1. Si-rich antiphase boundary on (0 0 1) with displacement vector 1/3[0 0 1] in C11b WSi2: GGA-PBEsol (remark: not checked against measurements) APB energy, Si-rich limit (μ_Si of elemental Si) 2.872 J m⁻²